| formula | system | theory | result |
|---|---|---|---|
| gaseous MoO2ClBr | name: bromochlorodioxomolybdenum | ωB97X-D3(BJ) | Hirshfeld charge on the Mo atom 0.86 e; Hirshfeld charge on each O atom -0.29 e; Hirshfeld charge on the Cl atom -0.15 e; Hirshfeld charge on the Br atom -0.12 e |
| gaseous MoHCl⁺ | sextet, rearranged, cation of: chlorohydridomolybdenum | ωB97X-D3(BJ) | Hirshfeld charge on the Mo atom 0.69 e; Hirshfeld charge on the H atom 0.19 e; Hirshfeld charge on the Cl atom 0.11 e; Hirshfeld spin population on the Mo atom 4.89; Hirshfeld spin population on the H atom 0.01; Hirshfeld spin population on the Cl atom 0.10 |
| gaseous MoCl2 | name: molybdenum dichloride | ωB97X-D3(BJ) | Hirshfeld charge on the Mo atom 0.50 e; Hirshfeld charge on each Cl atom -0.25 e; Hirshfeld spin population on the Mo atom 3.74; Hirshfeld spin population on each Cl atom 0.13 |
| gaseous MoCp2(OH)2 | name: bis(cyclopentadienyl)dihydroxomolybdenum | ωB97X-D3(BJ) | Hirshfeld charge on the Mo atom 0.60 e; Hirshfeld charge on each cyclopentadienyl ligand -0.01 e; least positive Hirshfeld charge on one hydroxo ligand -0.30 e; most positive Hirshfeld charge on one hydroxo ligand -0.29 e |
| gaseous MoCl(CO)2⁻ | triplet, anion of: dicarbonylchloromolybdenum | ωB97X-D3(BJ) | Hirshfeld charge on the Mo atom 0.18 e; Hirshfeld charge on the Cl atom -0.45 e; Hirshfeld charge on each carbonyl ligand -0.37 e; Hirshfeld spin population on the Mo atom 1.83; Hirshfeld spin population on the Cl atom 0.02; Hirshfeld spin population on each carbonyl ligand 0.08 |
| gaseous MoClBr⁻ | sextet, anion of: bromochloromolybdenum | ωB97X-D3(BJ) | Hirshfeld charge on the Mo atom 0.01 e; Hirshfeld charge on the Cl atom -0.50 e; Hirshfeld charge on the Br atom -0.51 e; Hirshfeld spin population on the Mo atom 4.70; Hirshfeld spin population on the Cl atom 0.15; Hirshfeld spin population on the Br atom 0.16 |
| gaseous MoEtCl⁻ | sextet, rearranged, anion of: chloro(ethyl)molybdenum | ωB97X-D3(BJ) | Hirshfeld charge on the Mo atom 0.05 e; Hirshfeld charge on the Cl atom -0.54 e; Hirshfeld spin population on the Mo atom 4.68; Hirshfeld spin population on the Cl atom 0.14 |
| gaseous MoMe6⁺ | doublet, in loosely held pieces, cation of: hexamethylmolybdenum | ωB97X-D3(BJ) | Hirshfeld charge on the Mo atom 0.84 e; Hirshfeld spin population on the Mo atom 0.88 |